[PBE] InGa2As3 in Imm2, +1.5% uniaxial strain along [001]: lowest ω_opt(Γ) (< 0 if imaginary) = 58.68 1/cm
[PBE] ordered Sc₀.₂₅Ga₀.₅Al₀.₂₅N in P3m1, trigonal, at 16 gigapascals: lowest ω_opt(Γ) (< 0 if imaginary) = 85.30 1/cm, ⟨ε∞⟩ = 5.734
[PET-OMat-S+D3(BJ) (machine-learned potential)] SnZr₃SSe₇ in P3m1, trigonal: lowest ω_opt(Γ) (< 0 if imaginary) = 19.55 1/cm
[r²SCAN] PbSi₇C₈ in P3m1, trigonal, at 10 gigapascals: lowest ω_opt(Γ) (< 0 if imaginary) = 61.72 1/cm
[PET-OMat-S (machine-learned potential)] L10 NiFe in P4/mmm, tetragonal, at 9 gigapascals: lowest ω_opt(Γ) (< 0 if imaginary) = 245.9 1/cm
[PBEsol] Sc₅AlN₆ in P31m, trigonal: lowest ω_opt(Γ) (< 0 if imaginary) = 204.6 1/cm
[PET-MAD-S 1.6 (machine-learned potential)] Cs2AuPCl6 in P4/mmm: lowest ω_opt(Γ) (< 0 if imaginary) = -203.0 1/cm
[PBEsol] trigonal Te: lowest ω_opt(Γ) (< 0 if imaginary) = 80.02 1/cm
[r2SCAN+rVV10] PbAl2HfO6 in P4/mmm: lowest ω_opt(Γ) (< 0 if imaginary) = -216.0 1/cm
[PET-OMat-S (machine-learned potential)] ordered Mg₀.₅Cd₀.₅S₀.₂₅Se₀.₂₅Te₀.₅ in Pmm2, orthorhombic: lowest ω_opt(Γ) (< 0 if imaginary) = 35.88 1/cm
[PET-MAD-S 1.6 (machine-learned potential)] LiAuS in P6₃/mmc, hexagonal: lowest ω_opt(Γ) (< 0 if imaginary) = -46.21 1/cm
[PBE] ordered Sn₀.₂₅Si₀.₇₅ in P4̄m2, tetragonal, +0.75% uniaxial strain parallel to [110]: lowest ω_opt(Γ) (< 0 if imaginary) = 97.71 1/cm
[PBEsol] pyrite-type CdSe₂: lowest ω_opt(Γ) (< 0 if imaginary) = 36.05 1/cm, signed birefringence (nε − nω) = 0.000
[RPBE] LaAl₄ in I4/mmm, tetragonal, at the lattice parameters of SrAl₄: lowest ω_opt(Γ) (< 0 if imaginary) = 79.57 1/cm
[PBEsol+D3(BJ)] SiO₂ in P6₃22, hexagonal, at 2 gigapascals: lowest ω_opt(Γ) (< 0 if imaginary) = -81.85 1/cm
[PET-MAD-S 1.6+D3(BJ) (machine-learned potential)] ordered Cd₀.₆Hg₀.₄S₀.₆Se₀.₄ in R3m, rhombohedral, biaxially strained by -1.5% in the (0001) plane: lowest ω_opt(Γ) (< 0 if imaginary) = 16.58 1/cm
[SevenNet-0 (machine-learned potential)] CeO in Fm-3m, -0.5% biaxial strain in the (111) plane: lowest ω_opt(Γ) (< 0 if imaginary) = 252.4 1/cm
[PET-MAD-S 1.6+D3(BJ) (machine-learned potential)] CuGaCl₂Br₂ in Cm, monoclinic: lowest ω_opt(Γ) (< 0 if imaginary) = 31.94 1/cm
[SevenNet-l3i5 (machine-learned potential)] RuPb₂TaO₆ in Fm3̄m, cubic: lowest ω_opt(Γ) (< 0 if imaginary) = -91.25 1/cm
[PBE] rock-salt AlN, biaxially strained by -1.5% in the (110) plane: lowest ω_opt(Γ) (< 0 if imaginary) = 456.2 1/cm
[PBE] SrTiO₃ in Amm2, orthorhombic, biaxially strained by -2% in the (010) plane: lowest ω_opt(Γ) (< 0 if imaginary) = 80.87 1/cm, ⟨ε∞⟩ = 6.021, n_avg (long-wavelength limit, mean over directions) = 2.454 [experiment: unstrained SrTiO3 (Pm-3m): electronic permittivity = 6.2 (from n squared), refractive index = 2.409 (single crystal, at 589 nm, Verneuil boule)]
[GFN1-xTB (tight binding)] InGaAlP₃ in P3m1, trigonal: lowest ω_opt(Γ) (< 0 if imaginary) = 50.02 1/cm
[PBEsol] Hg₂AsBr in P3m1, trigonal, at the lattice parameters of Cd₂AsBr: lowest ω_opt(Γ) (< 0 if imaginary) = 17.80 1/cm
[LDA] Ru₂PS₂Br in P2₁, monoclinic: lowest ω_opt(Γ) (< 0 if imaginary) = 148.9 1/cm
[LDA] MoFe₂Al in Fm3̄m, cubic: lowest ω_opt(Γ) (< 0 if imaginary) = 209.6 1/cm
[PBE] HgZnTe2 in P3m1: lowest ω_opt(Γ) (< 0 if imaginary) = 24.25 1/cm
[PBE+D3(BJ)] 1T-PtS₂, at the lattice parameters of PtSe₂: lowest ω_opt(Γ) (< 0 if imaginary) = 250.7 1/cm
[LDA] antifluorite Na₂O, uniaxially strained by +2.4% along [111], zero transverse strain: lowest ω_opt(Γ) (< 0 if imaginary) = 243.8 1/cm, ⟨ε∞⟩ = 3.166, n_avg (long-wavelength limit, mean over directions) = 1.779
[MACE-MPA-0 (machine-learned potential)] Cs₂SrSiO₄ in P3̄m1, trigonal: lowest ω_opt(Γ) (< 0 if imaginary) = -336.9 1/cm
[PET-OMat-S (machine-learned potential)] MgSiSb2 in P3m1: lowest ω_opt(Γ) (< 0 if imaginary) = 34.63 1/cm
[PBE] MnCoNi₆ in P4/mmm, tetragonal: lowest ω_opt(Γ) (< 0 if imaginary) = 152.8 1/cm
[PBE] NiAs-type PdSb, biaxially strained by +1.5% in the (101̄0) plane: lowest ω_opt(Γ) (< 0 if imaginary) = 78.34 1/cm